Within LC-ωPBE-D3(BJ)/SMD//B3LYP-D4, the aqueous oxidation of the Si-Sb bond of SiF3-SbH2 (a cluster model of antimony-doped silicon) by peracetic acid (microsolvated by 3 additional H2O, c(etchant) = 1 mol/L, oxidation in multiple steps) (remark: this method missed its lab check) is found to have an effective activation Gibbs energy at 25 °C (maximum rise above the lowest preceding minimum, reactants included) of 60.7 kJ mol⁻¹ and a log10 k (Eyring, per bond, k in s⁻¹, 25 °C, 1 M etchant) of 2.2.
Within CCSD(T)//ωB97X-D3(BJ), the gas-phase ion-pair formation e⁻ + Ni(CO)2(CNMe) → Ni(CO)2⁺ + CNMe⁻ (as loosely held pieces) + e⁻ (CNMe: methyl isocyanide) (remark: not checked against measurements; some of this molecule's thresholds have a large triples correction) is found to have an Eth (thermochemical, 0 K) of 9.70 eV.
Randomly distributed Al vacancies in hexagonal Sc2Al (space group P63/mmc) (18% of Al sites, equivalent to 5.9 per 100 total lattice sites, no thermal vibrations, isotropic average) was studied in r2SCAN + Kubo-Greenwood on PBEsol geometries (remark: many defects may have changed form on relaxing), where its residual resistivity ρ0 equals 172 uOhm cm and its concentration-normalised residual resistivity of the defects equals 29 μΩ cm per % of sites.
Within binary-encounter-Bethe (BEB) theory on G0W0 levels//ωB97X-D3(BJ), gaseous TiH2Cl2 (name: dichlorodihydridotitanium) (remark: not checked against measurements) is found to have a total electron-impact ionization cross section at 100 eV of 10.7 Å², a total electron-impact ionization cross section at 200 eV of 8.37 Å², a total electron-impact ionization cross section at 500 eV of 4.87 Å² and a total electron-impact ionization cross section at 1000 eV of 2.94 Å².
Diffusion of interstitial chlorine in trigonal Ni2Al3 (space group P-3m1) (slowest direction, parallel to [001]) was studied in RPBE + harmonic transition-state theory on rescaled r2SCAN geometries and vibrations (remark: not checked against measurements; the lowest interstitial has a host atom off its site, which may take a high barrier to reach; in the undisturbed crystal it would dissolve less, bind to vacancies much more strongly and perhaps move faster; the barrier for three-dimensional diffusion is at rougher settings; one hop wasn't confirmed by a DFT saddle, so a barrier may be higher; reaching this path from the most stable site may cost more), where its common logarithm of the diffusion constant in m² s⁻¹ at 100 °C equals -49.3, its common logarithm of the diffusion constant in m² s⁻¹ at 400 °C equals -30.0, its common logarithm of the diffusion constant in m² s⁻¹ at 800 °C equals -21.0, its Arrhenius activation energy Ea of diffusion at 400 °C equals 3.21 eV and its log10 of the diffusion pre-exponential factor D0 (m²/s) at 400 °C equals -6.0.
Within r2SCAN, an O atom (bonded to 3 In and 1 Ga; 3.91 Å from the defect) at an O vacancy with one H 2.7 Å away (charge -1; as H on metal; the missing O was bonded to 1 In, 1 Ga and 1 Zn; the metals nearest to the vacant site are In at 1.3 Å, Ga at 1.6 Å, Zn at 2.7 Å, In at 3.1 Å and Ga at 3.4 Å) in amorphous InGaZnO4 (cooled at 270 K/ps) (remark: such values missed their lab check; a learned potential made the glass; metals trap two of the electrons, and in HSE06 such forms are almost never as stable as charge +1) is found to have a ¹⁷O NMR quadrupolar coupling parameter C_Q of -1.49 MHz and a quadrupole asymmetry parameter η of 0.86.
Within RPBE//r2SCAN+rVV10, the reaction La(HCOO)* + Cl* + HCOOH(g) → La(HCOO)2* + HCl(g) at a top La atom (originally bonded to 8 Cl) on (10-10) LaCl3 (A = 1.96 nm² per surface cell) (remark: not checked against measurements) is found to have a ΔE of ligand uptake of 0.15 eV.
In at the Σ9 (111)/(-1-15)[1-10] asymmetric tilt grain boundary in fcc Cu (substituting on the most open Cu site, one solute atom per 1.00 nm²) was studied in r2SCAN (remark: this method missed its lab check), where its E_seg vs. substitutional solute in bulk Cu (E_seg < 0: segregation favored) equals -0.65 eV.
A Ba_Zn center in zinc monoxide (ZnO) (neutral, defect concentration 1 × 10²⁰ cm⁻³) was studied in PBEsol (partly with r2SCAN force constants) + T-matrix and Boltzmann transport (remark: the same calculation in r2SCAN missed its lab check; the longest shear waves are probably too slow), where its mean phonon-defect scattering rate at 0.5 THz (mass perturbation only) equals 0.016 ns⁻¹ and its mean phonon-defect scattering rate at 1 THz (mass perturbation only) equals 0.29 ns⁻¹.
Within HISS, Li on Ga's site next to O on N's site in wurtzite GaN (space group P63mc) (net spin 1 μB at charge 0 and 0 μB at charge -1) (remark: such values missed their lab check) is found to have a classical (Franck-Condon) emission energy for radiative electron capture at charge 0 of 1.96 eV, a vertical defect-to-conduction-band transition energy, initial charge -1 of 3.76 eV, a photon energy of vertical emission on hole capture at charge -1, if radiative of 0.30 eV and a vertical optical ionization energy, hole to the valence band, initial charge state 0 of 2.10 eV.
Ge–O bond cleavage of the Ge(GeH3)2(OH)–OGeH3 cluster (native GeOx model) by HF in water (extra explicit waters: 3, etchant: 1 M, mechanism: associative) was studied in PBE0-D3(BJ)/SMD//B3LYP-D4 (remark: this method missed its lab check), where its free energy of the pre-reaction complex with respect to the isolated reactants at 25 °C equals 7.0 kJ mol⁻¹, its first transition-state free energy with respect to infinitely separated reactants (germanium–fluorine bond formation and hydrogen transfer, 25 °C) equals 53.1 kJ mol⁻¹, its free energy of the adduct intermediate relative to the isolated reactants at 25 °C equals 23.2 kJ mol⁻¹, its Gibbs free energy of TS2 (Ge–O bond cleavage) relative to the separated reactants at 25 °C equals 24.1 kJ mol⁻¹ and its ΔGPC relative to isolated reactants (T = 25 °C) equals 7.1 kJ mol⁻¹.
Within HSE06 on r2SCAN+rVV10 geometries, monoclinic (P21/c) Hf0.5Zr0.5O2 where Ta occupies 12.5% of the cation sites and N occupies 6.25% of the anion sites (fully relaxed, single Hf14Zr14Ta4O60N4 SQS) (remark: not checked against measurements) is found to have a ΔE vs. Pca2_1 of -79.4 meV per formula unit.